MgZn7Se8 in F-43m, As on Se's site, an ordered alloy, on the 16e site with 4 Zn neighbours at a mean 2.47 Å
functional: HSE
remark: not checked against measurements
highest stable charge q: 1 e
lowest charge state that is stable: -1 e

H-terminated Si(100)-(2×1) (one H per dimer atom), band of the skeletal bend at N bonded to two C and Si (mixed with the motion of the slab's own bonds; one mode per cell) at the reacting site after the step Si-H* + Hf(NEtMe)4 → Si-NEtMe* + HfH(NEtMe)3, lateral cell size 1.2 nm²
functional: r2SCAN+rVV10
remark: not checked against measurements; the product may have lower forms; less sure, as it couples to atoms that were held
out-of-plane IR intensity per cell: 0.7 km/mol

a single Ni adatom at an A step (with a square microfacet) of Au(111)
functional: r2SCAN+rVV10
remark: this method missed its lab check on barriers
terrace migration energy for hopping, upper terrace: 0.155 eV
diffusion barrier for hopping along the lower step edge: 0.619 eV
downhill hopping barrier across the step, from the upper edge: 0.397 eV
Ehrlich–Schwöbel barrier via hopping (saddle-point energy at the step minus that on the terrace): 0.194 eV
interlayer diffusion barrier by the exchange (push-out) mechanism, from the upper step edge: 0.065 eV
ΔE_ES for the exchange mechanism, E_TS(descent) − E_TS(terrace): -0.138 eV

an O vacancy with added Cl near the interface of orthorhombic HfO2(100) on amorphous SiO2, 0.7 Å into the orthorhombic HfO2 from interface 1
functional: HSE
remark: one site in one model; a metastable level; this method missed its lab check
trap level E_t(+1/0) referenced to E_V of orthorhombic HfO₂: 5.59 eV
trap level E_t(0/-1) referenced to E_V of orthorhombic HfO₂: 5.42 eV

tungsten in Pm-3n, vacancy-mediated zinc diffusion, substitutional on the W site, paired with V_W
functional: PBEsol on r2SCAN geometries
remark: the same calculation in r2SCAN missed its lab check on differences between solutes
Q with thermal equilibrium vacancies: 6.46 eV
extrinsic diffusion activation energy (fixed vacancy concentration): 2.71 eV

Zn at the Σ11 (113)[1-10] symmetric tilt grain boundary of fcc Al, solute swapped for an Al atom 1.3 Å from the plane of the boundary, one per 0.93 nm² of boundary area
functional: r²SCAN
remark: this method missed its lab check
solute segregation energy, referenced to a substitutional site in bulk Al (negative values favour segregation): -0.07 eV

amorphous In-Ga-O with In:Ga = 3:1, H atom (neighbours Ga at 1.53 Å (which has 3 O), In at 2.45 Å (5 O); nearest O at 2.28 and 2.48 Å) at an O vacancy holding two H (charge 0; as two H on metals; the missing O was bonded to 2 In and 2 Ga; nearest metals Ga at 1.8 Å, In at 2.3 Å, Ga at 2.5 Å, In at 2.6 Å and Ga at 3.5 Å)
functional: LAK on r2SCAN geometries
remark: such values missed their lab check, which had only other elements; a learned potential made the glass
C_Q (e²qQ/h) of ²H: 0.095 MHz
electric-field-gradient (EFG) asymmetry η: 0.10

amorphous Ga-Zn-O with Ga:Zn = 1:2, Ga atom (bonded to 4 O; 3.16 Å from the defect) at an O vacancy (charge +2; the missing O was bonded to 1 Ga and 3 Zn; nearest metals Zn at 2.5 Å, Zn at 2.7 Å, Zn at 2.8 Å, Zn at 2.9 Å and Ga at 3.0 Å)
functional: LAK on r2SCAN geometries
remark: such values missed their lab check; a learned potential made the glass; includes a lasting rearrangement of the glass
C_Q (e²qQ/h) of ⁷¹Ga: -8.7 MHz

reaction Ru(EtCp)(dmpd)* → Ru(CH3C(CH2)CHC(CH2)CH2)(EtCp)* + H* on Ru(10-15) precovered with 5.9 O per nm², 1.69 nm² cell, dmpd: 2,4-dimethylpentadienyl
functional: RPBE//rev-vdW-DF2
remark: the layer rearranges into a higher form than its reference, and a lower one may exist; the search may have missed a lower arrangement of the layer
barrier height from the adsorbed reactant to the transition state: 1.02 eV
transition-state energy referenced to the vapour-phase reactant: 0.66 eV

RhF₆(ads) → RhF₅(ads) + F(ads) on Rh(111) at a B precoverage of 23.8 nm⁻², simulation cell of 1.01 nm² in the surface plane
functional: harmonic transition-state theory on optB88-vdW//rev-vdW-DF2
remark: the same calculation in rev-vdW-DF2 missed its lab check on clean surfaces' barriers; the surface itself rearranges; the layer rearranges into a lower form than its reference; an adsorbed state may be short-lived; the layer has a lower arrangement that the search missed; counts from the reactant's rearranged layer; may be too fast, as any rise to the separated fragments isn't counted
log10(k_1/s⁻¹), forward step, T = 200 °C: 11.7
log10(k_1/s⁻¹), forward step, T = 300 °C: 11.8
log10(k_1/s⁻¹), forward step, T = 400 °C: 12.0

H_i close to the Ge(001)–Al₂O₃ boundary, lower Ge(001)/Al₂O₃ interface 2, 7.0 Å into the Ge, charge +1 bonded to 2 Ge, charge -1 bonded to 1 Ge
functional: r²SCAN
remark: one site in one model; the same calculation in HSE06 missed its lab check
thermodynamic charge-state transition energy (+1/-1) from the top of the germanium valence band: 0.15 eV

non-crystalline In–Ga–Zn oxide with [In]:[Ga]:[Zn] = 1:4:1, O atom (bonded to 2 In, 1 Ga and 1 Zn; 2.84 Å from the defect) at an O vacancy (charge 0; the missing O was bonded to 3 In and 1 Ga; nearest metals Ga at 1.6 Å, In at 1.8 Å, In at 2.6 Å, In at 2.7 Å and Ga at 3.2 Å)
functional: r²SCAN
remark: not checked against measurements; a learned potential made the glass; with the core hole its sign may differ
initial-state O 1s core-level binding energy shift relative to the O average in the defect-free film: 0.44 eV
initial-state ΔBE(O 1s) vs. the same atom without the defect: 0.22 eV

Sn_3 on β-Si₃N₄(10-10) (4.5 NH₂ nm⁻² and 4.5 NH nm⁻²), most stable horizontal arrangement
functional: r2SCAN+rVV10
closest Sn···Sn contact within the cluster: 2.66 angstrom
nearest-neighbor distance to a surface N atom: 2.37 angstrom
Bader net charge on the supported cluster (positive = electron-deficient): -0.06 e
net spin magnetization of the cluster by Hirshfeld partitioning: 0.0 μ_B
E_adh (vs. isolated cluster at its as-adsorbed geometry, positive if bound): 1.42 eV

non-crystalline In–Ga–Zn oxide with [In]:[Ga]:[Zn] = 2:1:2, Zn atom (bonded to 3 O and 1 H; to 4 O without the defect; 1.75 Å from the defect) at an O vacancy holding one H (charge +1; as H on metal; the missing O was bonded to 1 In and 3 Zn; nearest metals Zn at 1.9 Å, Zn at 2.3 Å, Zn at 2.5 Å, In at 2.8 Å and Zn at 3.8 Å)
functional: LAK on r2SCAN geometries
remark: such values missed their lab check; a learned potential made the glass; the sign means little, as η is near 1
nuclear quadrupole coupling constant C_Q of ⁶⁷Zn: 16.7 MHz

amorphous In-Ga-O with In:Ga = 2:1, In atom (neighbours O at 2.12, 2.18, 2.19, 2.24 and 2.37 Å; H at 1.79 Å; nearest metal In at 3.20 Å; 1.79 Å from the defect) at an O vacancy holding one H (charge -1; as H on metal; the missing O was bonded to 2 In and 1 Ga; nearest metals Ga at 1.6 Å, In at 1.9 Å, In at 2.4 Å, In at 3.1 Å and Ga at 3.1 Å)
functional: HSE06 ΔSCF on r2SCAN geometries
remark: not checked against measurements; a learned potential made the glass; metals trap two of the electrons, and in HSE06 such forms are almost never as stable as charge +1; without the cell's charged background, about 0.2 eV higher per unit of positive charge
In 3d core-level shift (CLS) from the mean In binding energy in the pristine film: -0.08 eV

Ge_Ti in a-Ti₄₂C₁₇N₄₁, arithmetic mean over sites
functional: r²SCAN
remark: not checked against measurements; a learned potential made the glass; some hops differ from the host atom's; sites were chosen for an easy hop of the host's atom
binding energy of the solute–V_Ti pair at neighbouring sites (positive = bound): 0.53 eV

H-terminated Ge(100)-(2×1) (one H per dimer atom), band of the Hf-N stretch of N bonded to two C and Hf (mixed with the N-C stretch of CH2 bonded to C and N; the lower in wavenumber of 2 such; one mode per cell) at the reacting site after the step Ge-H* + Hf(NEtMe)4 → Ge-Hf(NEtMe)3* + HNEtMe, lateral cell size 1.3 nm²
functional: GGA-PBEsol
remark: the product may have lower forms
harm. freq.: 498 cm-1

α-Al2O3 in R-3c, Y on Al's site next to Zr on Al's site, charge 0, spin 1/2, about C3 symmetry, nucleus: Y with 6 O at 2.08 to 2.28 Å, part of the defect, 2.86 Å from the atom with the most spin
functional: HSE
N↑ − N↓ in the atom's Voronoi cell: 0.102 electrons
l = 0 projected spin population in the atom's PAW sphere: 0.003 electrons
net p-electron spin within the atom's projector augmented-wave sphere: 0.007 electrons
d-projected spin magnetization within the atom's PAW sphere: 0.111 electrons
f component of the site's PAW-sphere spin magnetisation: 0.012 electrons

adsorbed OH on bare Ag(111), undissociated, 0.87 molecules/nm²
functional: RPBE
remark: the same calculation in r2SCAN+rVV10 missed its lab check
energy of adsorption, negative when adsorption is favorable: -2.21 eV

substitutional Si (for Al) at the NiAl/wurtzite-AlN (110)/(000-1) coincidence interface, AlN N-terminated, area per solute 0.93 nm², supercell with 8:11 surface cells, rotation angle 12.4°, in-plane strains in AlN of 3.7% and -2.7%
functional: RPBE
remark: the same calculation in r2SCAN missed its lab check; an idealized interface, with no sites tried inside the AlN; the conductor would break within itself first
Rice-Wang change in work of separation per solute atom, solute on the NiAl fracture surface (negative if embrittling): -0.13 eV

protolytic elimination of HF from Ta(OH)F₄ + H₂O to form Ta(OH)₂F₃ in the gas phase
functional: transition-state theory with Eckart tunneling on PW6B95-D3(BJ)//ωB97X-D3(BJ)
remark: the same calculation in ωB97M-V missed its lab check on rates
base-10 logarithm of the limiting high-pressure rate constant k_∞ in cm³ molecule⁻¹ s⁻¹ at 100 °C: -15.7
base-10 logarithm of the limiting high-pressure rate constant k_∞ in cm³ molecule⁻¹ s⁻¹ at 200 °C: -15.2
base-10 logarithm of the limiting high-pressure rate constant k_∞ in cm³ molecule⁻¹ s⁻¹ at 300 °C: -14.8
base-10 logarithm of the limiting high-pressure rate constant k_∞ in cm³ molecule⁻¹ s⁻¹ at 400 °C: -14.6

amorphous In-Zn-O with In:Zn = 2:1, O atom (bonded to 3 In and 1 Zn at 1.93 to 2.23 Å), defect-free, melt-quenched sample 6
functional: LAK on r2SCAN geometries
remark: such values missed their lab check; a learned potential made the glass
¹⁷O quadrupolar coupling constant C_Q: 1.83 MHz

NH₃-facilitated reaction of water with SiH₃-H that breaks the Si–H bond in aqueous solution, explicit solvation by 3 further H2O, 1 mol dm⁻³ etchant, by an associative mechanism
functional: DLPNO-CCSD(T)/CBS//B3LYP-D4 plus ωB97M-V/SMD solvation
remark: this method missed its lab check
free energy of the pre-reaction complex with respect to the isolated reactants at 25 °C: 28.7 kJ/mol
Gibbs energy of activation for TS1 measured from the separated reactants (Si-O formation and H transfer, 25 °C): 85.4 kJ/mol
relative Gibbs energy of intermediate 1 (adduct, 25 °C, separated reactants = 0): 79.1 kJ/mol
ΔG(separated reactants → Int2) at 25 °C, with the bond cleaved and a new substituent on the central atom: 92.6 kJ/mol
product-complex free energy at 25 °C, referenced to the free reactants: -31.8 kJ/mol

zircon-type ZrSiO₄, palladium replacing silicon
functional: G₀W₀@r2SCAN + r2SCAN relaxation energies
remark: less sure for a partly filled d or f shell; an unsure finite-size correction; the host's gap may be too narrow; not converged with the cell's size; not checked against measurements
E(3−/4−) - E_VBM: 5.71 eV

amorphous In-Zn-O with In:Zn = 1:5, Zn atom (bonded to 4 O at 1.93 to 2.03 Å), defect-free, melt-quenched sample 3
functional: r2SCAN with semicore states
remark: such values missed their lab check; a learned potential made the glass
nuclear quadrupole coupling constant C_Q of ⁶⁷Zn: 14.9 MHz

wurtzite gallium nitride in P6₃mc, defect pair of cadmium replacing gallium and a gallium vacancy defect, total spin moment of 2 μB in the 0 charge state and 3 μB in the -1 charge state, with a metastable structure in the 0 charge state
functional: r²SCAN
remark: the same atoms are lower as another defect; may be a broken-symmetry spin state; the spin is unsure; such values missed their lab check
ΔE_rel at q = 0, initial geometry q = -1: 0.31 eV
Huang–Rhys factor on the q = 0 potential energy surface, starting from the q = -1 structure: 7.0
effective mode energy in charge state 0, one-dimensional 0/-1 configuration coordinate: 30 meV
ΔE_rel at q = -1, initial geometry q = 0: 0.30 eV
Huang–Rhys factor on the q = -1 potential energy surface, starting from the q = 0 structure: 7.1
effective mode energy in charge state -1, one-dimensional 0/-1 configuration coordinate: 29 meV

IGZO in P2/m, defect pair of lithium replacing zinc and nitrogen replacing oxygen, ordered-cation model, O site with local environment Ga×2, Zn×2, mean 2.03 Å, N↑ − N↓ equivalent to 1 μB at q = -1 and 0 μB at q = -2
functional: DD-r2SCAN + one-dimensional multiphonon theory with HSE06 coupling
remark: the pair isn't bound at some charges; depends on where the coupling is taken; such values missed their lab check badly, and real capture can be far faster
electron capture cross-section σ_n at 300 K via direct multiphonon emission, defect charge q = -1 before capture: 2.6e-20 cm²

thermal ALD of Cu on Cu(111) using Cu(acac)2 and O₂, doses: 10 Pa for 2 s then 100 Pa for 10 s, with 5 s purges, acac: acetylacetonate
functional: a mean-field microkinetic model on rev-vdW-DF2 (worse than guessing on published processes)
remark: this model missed its lab check; the growth of metal is probably false, as such processes give oxides; the precursor already loosens a ligand as it lands; the model has no sink for the precursor's carbon, so any that stays limits growth; no sign that the precursor is stable; saturation is unsure, as dense layers rebuild the surface; rests on which adsorbates are assumed to crowd each other; the precursor may go on decomposing, so the real window may end far lower; the film may be impure
ALD process window, max. temperature (50–400 °C scanned): 325 °C

ferroelectric lithium tantalate in R3c, bromine replacing oxygen, optimal growth conditions for doping, Br at -1.73 eV and O at -4.2 eV on a chemical-potential scale where the pure elements are 0
functional: r2SCAN with HSE06 band edges + a polaron self-interaction correction
remark: not checked against measurements
ΔE_f(q = 0) with the Fermi energy at the VBM: 3.78 eV

HfO₂/GaN(0001) interface with a nearby oxygen vacancy, HfO₂/GaN interface #2 (N-polar, (000-1)), 2.1 Å on the amorphous HfO₂ side, bonded to 3 Hf
functional: HISS
remark: one site in one model; shallow levels aren't counted; a lower structure may be missing
equilibrium charge state with E_F = E_VBM of GaN: 2 e
stable charge q at the GaN conduction-band edge Fermi level position: 0.00 e

hexagonal La2O3 in P-3m1, Al on La's site next to Ge on La's site, charge -3, at a 4-fold site of O, C1 symmetry, local vibrational mode: the 3rd highest of 4
functional: r²SCAN
fraction of the mode's kinetic energy on an O atom 1.80 Å from the defect's Al (larger fraction of 2 such atoms): 0.31
fraction of the mode's kinetic energy localized on the defect's Al atom: 0.28
fraction of the mode's kinetic energy on an O atom 1.80 Å from the defect's Al (smaller fraction of 2 such atoms): 0.27
squared amplitude of the normalised mass-weighted eigenvector on one O atom at a distance of 1.79 Å from the defect Al: 0.05
squared amplitude of the normalised mass-weighted eigenvector on one O atom at a distance of 1.75 Å from the defect Al: 0.03
angle between the c axis and the displacement of the defect Al atom: 67 °

CuAu-ordered GaAlAs₂ in P-4m2, cerium replacing aluminum, alloy with an ordered atomic arrangement
functional: r²SCAN
Ce–As nearest-neighbour bond length for charge +1: 2.70 angstrom
displacement of Ce from the lattice site in charge state +1: 1.23 angstrom
Ce–As nearest-neighbour bond length for charge 0: 2.79 angstrom
displacement of Ce from the lattice site in charge state 0: 0.05 angstrom